Cu₂Au₂Ag (C2/m) by PBEsol => formation energy -0.01 eV/atom
ZnCdMgS₃ (Cm) by r2SCAN => mean electron effective mass 0.22 m_e
Co₄SiGe (P4/mmm) by r2SCAN (remark: doubtful) => net magnetic moment 0.46 μB/atom
cesium strontium chloride (P4/mbm) by LDA => calculated smallest direct gap 5.081 eV
MnPdLaGe₂ (I4̄m2), at 10 GPa by PBEsol+DMFT => calculated band gap 0.00 eV
In₄CuIr (P4/mmm) by HSE06 => formation energy -0.17 eV/atom
MgBa₄Te₅ (R3̄m) by PBEsol => volume 38.2 Å³/atom
Ga₄Ti₂Lu (I4/mmm) by HSE06 => density of states within about 0.4 eV of the Fermi level 0.514 states/eV per atom